* free-standing wurtzite (P6_3mc) AlN(10-10) slab with 4 cation layers, nothing adsorbed on either face: r²SCAN+rVV10 (remark: not checked against measurements; the k-mesh can miss a band edge) ionisation energy (mean of both faces) 5.84 eV, electron affinity (mean of both faces) 2.73 eV, calculated band gap (counting any surface states) 3.12 eV
* vacancy–adatom pair (V_Mo with an adjacent H adatom) in isolated single-layer 2H-MoS2: dielectric-dependent range-separated hybrid r²SCAN most stable charge with Fermi level in mid gap 0.00 e, highest stable charge 1 e, lowest stable charge -2 e
* cubic Sc2O3 (Ia-3), diffusion of the B_Sc-V_Sc complex, path: the lowest for long-range travel, charge -3: HSE (remark: a rival form or path lies close; not checked against measurements) migration volume (positive if pressure raises the barrier) -0.2 Å³, slope of the migration barrier with tensile biaxial strain in the (001) plane (minimum over orientations) -139 meV/%, slope of the migration barrier with tensile biaxial strain in the (001) plane (maximum over orientations) 204 meV/%, slope of the migration barrier with tensile strain under uniaxial stress along [110] (minimum over orientations) -63 meV/%, slope of the migration barrier with tensile strain under uniaxial stress along [110] (maximum over orientations) 107 meV/%
* additional N atom in a-MoN, mean of per-cell values, equilibrium occupation probability of 0.5 for the minimum-energy site, ideal gaseous N2: r²SCAN (remark: not checked against measurements; a most stable site has a host atom moved to another place, and a lower one may have been missed; a learned potential made the glass) log10 of the gas pressure in bar (25 °C) -15.5, log10 of the gas pressure in bar (100 °C) -10.5, log10 of the gas pressure in bar (400 °C) -1.9
* WSi2 (I4/mmm), free-standing [001] NW (diameter 1.03 nm), 48-atom W16Si32 repeat unit, axial transport at 300 K: PBEsol on rescaled r²SCAN geometries (remark: not checked against measurements) ballistic conductance (Fermi level shifted by -0.2 eV) 11.5 G₀, ballistic conductance (Fermi level shifted by -0.1 eV) 8.55 G₀, ballistic conductance (Fermi level shifted by +0.1 eV) 5.77 G₀, ballistic conductance (Fermi level shifted by +0.2 eV) 7.03 G₀
* Σ3 (112) symmetric tilt grain boundary about the [1-10] axis in CsCl-type NiAl, with Zn substituting for Al, 2.49 at/nm² of solute: r²SCAN shortest Zn-Ni distance 2.46 Å, shortest Zn-Al distance 2.54 Å, expansion normal to the boundary, relative to the clean one -0.01 Å
* InGaZnO4 (amorphous, low density, 4.75 g/cm³), O atom (bonded to 3 In at 2.08 to 2.17 Å), defect-free, melt-quenched sample 5: r²SCAN (remark: such values missed their lab check; a learned potential made the glass) quadrupole coupling C_Q of ¹⁷O 3.57 MHz, field-gradient asymmetry η 0.67
* amorphous In-Ga-Zn oxide (In:Ga:Zn = 5:1:6), Zn atom (bonded to 5 O; to 4 O without the defect; 2.38 Å from the defect) at interstitial H (charge -1; as a hydroxyl; nearest metals In at 2.2 Å, Zn at 2.4 Å, Zn at 2.5 Å, In at 2.5 Å and In at 2.9 Å): r²SCAN (remark: such values missed their lab check; a learned potential made the glass; metals trap two of the electrons, and in HSE06 such forms are almost never as stable as charge +1; includes a lasting rearrangement of the glass) quadrupole coupling C_Q of ⁶⁷Zn 15.2 MHz, field-gradient asymmetry η 0.51
* a-InGaZnO (In:Ga:Zn = 3:1:1), O atom (bonded to 2 In, 1 Ga and 1 Zn; 3.56 Å from the defect) at an O vacancy (charge 0; the missing O was bonded to 2 In and 1 Zn; nearest metals In at 1.3 Å, In at 2.2 Å, Zn at 2.8 Å, Ga at 3.2 Å and In at 3.5 Å): LAK on r²SCAN geometries (remark: such values missed their lab check; a learned potential made the glass; includes a lasting rearrangement of the glass) quadrupole coupling C_Q of ¹⁷O -3.97 MHz
* I4/mmm Pt2Si(112) with a flat, clean surface, slab cell with in-plane area A = 137 Å^2: r²SCAN (remark: not checked against measurements) fraction of reflected electrons that keep their in-plane wavevector 1, fraction of electrons reflected into another band 0.31
* bare Cu(111), reaction CoCp2 → Co(C5H5)* + C5H5* (CoCp2 = bis(cyclopentadienyl)cobalt) at a full inhibitor layer of aniline (bound by aniline → C6H6N* + ½ H2; 5.4 per nm²), 1.48 nm² cell, gas at 10 Pa: transition-state theory on r²SCAN+rVV10 (remark: not checked against measurements; a surface atom is drawn up, over an unknown barrier; from a constrained structure, not a true saddle; the final products' energy is unknown; with estimated vibrations) log10 of the net rate per site in s⁻¹, ignoring competing reactions (150 °C) -41.8, log10 of the net rate per site in s⁻¹, ignoring competing reactions (250 °C) -33.8, log10 of the net rate per site in s⁻¹, ignoring competing reactions (350 °C) -28.3
* WOF4* + AlH2* → WOF3* + AlH2F* on W(110): harmonic transition-state theory on rev-vdW-DF2 (remark: this method missed its lab check on barriers) log10 of the forward rate constant in s⁻¹ (200 °C, per site at unit coverages) 9.7, log10 of the forward rate constant in s⁻¹ (300 °C, per site at unit coverages) 10.1, log10 of the forward rate constant in s⁻¹ (400 °C, per site at unit coverages) 10.4, log10 of the backward rate constant in s⁻¹ (300 °C, per site at unit coverages) -5.3
* the gas-phase ion-pair formation e⁻ + HO2 → O2⁺ + H⁻ + e⁻, parent molecule: hydroperoxyl radical: CCSD(T)//ωB97X-D3(BJ) (remark: not checked against measurements) thermochemical threshold energy at 0 K 13.36 eV
* Mo (Im-3m), Mo-site Pd impurity at the edge dislocation (b = 1/2⟨111⟩), dislocation with b = 1/2⟨111⟩ lying along ⟨112⟩ in the (110) slip plane, defect–image distance 7.7 Å along the line: r²SCAN on PBEsol geometries (remark: this method missed its lab check in other metals) binding energy to the dislocation (positive if they attract) 1.03 eV
* aqueous speciation reaction [Zr(C2O4)(OH)2(H2O)3] + C2H2O4 = [Zr(C2O4)2(H2O)4] + H2O, ligand, in any protonation state: oxalate: PBE0-D3(BJ)/SMD//B3LYP-D4 with no outer waters (remark: not checked against measurements, and ωB97M-V/SMD's mean absolute error on binding constants is 8.1 log units) log10 of the equilibrium constant at 25 °C 9.6
* the 180° domain wall on (100) in tetragonal PbTi0.500Zr0.500O3, one random arrangement of 180 sites: LDA on r²SCAN+rVV10 geometries (remark: not checked against measurements; the walls aren't all flat; may not be converged with the cell's length) mean barrier for the wall to move one step, held flat 40 mJ/m²
* metathesis reaction WCl5(g) + SiH3N(CH3)2(g) → W(N(CH3)2)Cl4(g) + SiH3Cl(g): transition-state theory with Eckart tunneling on r²SCAN-D4//ωB97X-D3(BJ) (remark: not checked against measurements; overstated, as the saddle lies below the reactants; strong spin-orbit coupling is left out) log10 of the rate constant in cm³ molecule⁻¹ s⁻¹ (100 °C, high-pressure limit) -17.6, log10 of the rate constant in cm³ molecule⁻¹ s⁻¹ (200 °C, high-pressure limit) -17.3, log10 of the rate constant in cm³ molecule⁻¹ s⁻¹ (300 °C, high-pressure limit) -17.1, log10 of the rate constant in cm³ molecule⁻¹ s⁻¹ (400 °C, high-pressure limit) -16.9
* zeta-Nb2O5, As substituting for Nb (As_Nb): DD-RSH-CAM (remark: the carriers may be the host's own; a charge may not be stable) highest stable charge 4 e
* α-Al2O3 (R-3c), vacancy of Al, net spin 3 μB at charge +2 and 2 μB at charge +1: r²SCAN (remark: the same atoms are lower as another defect; the spin is unsure; this method missed its lab check) transition level above valence band (+2/+1) 0.11 eV, transition level below conduction band (+2/+1) 7.04 eV
* Li2RhAl (F-43m), no grain boundaries, completely diffuse surface scattering, orientation average: r²SCAN + a Boltzmann size-effect model (remark: not checked against measurements; its bulk resistivity comes from a calculation that missed its lab check) square-wire resistivity at 295 K (5 nm wide) 25.7 μΩ cm, square-wire resistivity at 295 K (10 nm wide) 16.5 μΩ cm, square-wire resistivity at 295 K (20 nm wide) 11.7 μΩ cm, square-wire resistivity at 295 K (50 nm wide) 8.98 μΩ cm
* reactant adduct in the vapor-phase protolysis step TaCl5 + CH3OH → Ta(CH3O)Cl4 + HCl, multiplicity = 1: ωB97X-D3(BJ) entropy at 298 K and 1 bar relative to the separated reactants -145.1 J/(mol K), total Hirshfeld charge on the first reactant's atoms -0.23 e
* CrB-type NiB, crystal structure from r2SCAN, cell edges a, c, b in order of increasing length: LAK ballistic conductance per area (across the (001) plane) 0.841 ×10¹⁵ S/m², ballistic conductance per area (across the (100) plane) 0.584 ×10¹⁵ S/m², ballistic conductance per area (across the (010) plane) 0.693 ×10¹⁵ S/m², ballistic conductance per area (across the (110) plane) 0.602 ×10¹⁵ S/m², ballistic conductance per area (across the (101) plane) 0.675 ×10¹⁵ S/m², ballistic conductance per area (across the (011) plane) 0.790 ×10¹⁵ S/m²
* OH-terminated amorphous HfO2 (6.7 OH nm⁻²), HfI4 adsorbed on a full inhibitor layer of trimethoxy(propyl)silane (bound by Si(nPr)(OMe)3 + H* → SiC5H13O2* + CH4O; 2.5 per nm²), less one molecule per cell,, lateral cell area: 1.19 nm²: rev-vdW-DF2//r²SCAN+rVV10 (remark: not checked against measurements; includes a rearrangement of the surface; one patch of a glass that a learned potential made) molecular adsorption energy (negative if bound) -1.17 eV
* Mo(NMe2)4 adsorbed on bare monoclinic WO3(001), adsorbed as the whole molecule, 0.92 per square nanometre: r²SCAN+rVV10 (remark: not checked against measurements; the gap nearly closes, so it's sensitive to the cell and method) adsorption energy (negative if bound) -3.22 eV
* intermediate minimum on the reaction profile for Si–O scission by OH⁻ in the water-solvated SiO2 model cluster Si(OSiH3)2(OH)-OSiH3, 3 further explicit waters, etchant at 1 mol/L, associative path; at this point: adduct: B3LYP-D4/C-PCM Si-O distance (bond to the leaving group) 1.794 Å
* LuMo6Se8 (R-3), r2SCAN structure: r²SCAN product ρλ of resistivity and mean free path (constant mean free path, along a) 110 ×10⁻¹⁶ Ω m², product ρλ of resistivity and mean free path (constant mean free path, along c) 25.1 ×10⁻¹⁶ Ω m², product ρλ of resistivity and mean free path (constant mean free path, from the conductivity's mean over directions) 51.6 ×10⁻¹⁶ Ω m²
* a-InGaZnO (In:Ga:Zn = 4:1:1), O atom (bonded to 3 In; to 4 In without the defect; 3.24 Å from the defect) at an O vacancy holding two H (charge +2; as one H on metal and a hydroxyl; the missing O was bonded to 3 In and 1 Ga; nearest metals In at 2.2 Å, In at 2.2 Å, In at 2.3 Å, Ga at 2.4 Å and In at 3.1 Å): r²SCAN (remark: such values missed their lab check; a learned potential made the glass) quadrupole coupling C_Q of ¹⁷O 3.68 MHz, field-gradient asymmetry η 0.27
* a-Ga-Zn-O (cation ratio Ga:Zn = 1:2), O atom (bonded to 1 Ga and 2 Zn at 1.82 to 1.96 Å), defect-free, melt-quenched sample 1: r²SCAN (remark: such values missed their lab check; a learned potential made the glass) quadrupole coupling C_Q of ¹⁷O 4.53 MHz, field-gradient asymmetry η 0.62
* aqueous [Ga(HP2O7)(OH)(H2O)3]⁻ ion, octahedral, singlet, ligand bound by 2 phosphoryl O, protonated at phosphoryl O; ligand, in any protonation state: pyrophosphate: B3LYP-D4/C-PCM with no outer waters O-H bond length of the most positive H 0.973 Å, zero-point energy 344.1 kJ/mol, coordination number of Ga 6
* gaseous GaF: ωB97M-V//PBE0-D3(BJ) ground-state spin multiplicity 1
* reaction Al(acac)I2* → Al(acac)I* + I* on Al-terminated θ-CuAl2(001), acac: acetylacetonate: harmonic transition-state theory on r²SCAN+rVV10//rev-vdW-DF2 (remark: the same calculation in rev-vdW-DF2 missed its lab check on barriers; the surface itself rearranges) log10 of the backward rate constant in s⁻¹ (300 °C, per site at unit coverages) 9.1
* P21/c-phase HfO2 with 6.25% of the cation sites taken by V and 3.12% of the anion sites taken by N, fully relaxed, single Hf30V2O62N2 SQS: HSE06 on r²SCAN+rVV10 geometries (remark: not checked against measurements) energy relative to the polar Pca21 phase -73.7 meV per formula unit